Calculations on a (100) slab of Ru₂O₅ in C2/c (terminated by half a layer of O, with O and Ru beneath) with r2SCAN yield a workfunction of 6.72 eV.
Calculations on a sodium-on-gold antisite defect (NaAu) in NaAu(IO₃)₄ in P1 with r2SCAN with HSE06 band edges (remark: further charges may be stable) yield a transition level ε(0/−2) measured from the VBM of 1.95 eV and a transition level ε(0/−2) measured down from the CBM of 1.64 eV.
With r2SCAN+U, we obtain for a (101̄0) slab of ZnNiPdF₆ in P3̄1c (terminated by ZnF₂ (out of ZnNiF₄), with NiF₂ (out of ZnNiF₄) and Pd₂F₄ beneath, from the bulk band edges) an E_vac − E_VBM of 6.53 eV.
Calculations on a (111) slab of Sr₈Rh₅ in Pm3̄m (terminated by half a layer of Rh, with 4 Sr beneath) with r2SCAN yield an azimuthally averaged tensile surface stress of 1.7 N/m.